Computed values

alpha-cristobalite SiO2 (101) surface carrying 4.9 × 10¹⁴ single silanols/cm², band of the bend of OH bonded to Si (the 3rd highest in wavenumber of 3 such; one mode per cell) at the reacting site after the step O-H* + SiMe2(NMe2)2 → O-SiMe2(NMe2)* + HNMe2, cell area 1.6 nm² by DFT (PBEsol) (remark: such values missed their lab check in r2SCAN+rVV10; the product may have lower forms) => harmonic wavenumber 940 cm-1
diamond cubic silicon, C_Si–H_i complex, charge -1, C3v symmetry, local vibrational mode: the highest of 4, mainly a stretch of C-H by PBEsol at r²SCAN's lattice (remark: rough, as the stretch pulls hard on its neighbours) => harmonic wavenumber (64-site cell, one k-point) 2238 cm-1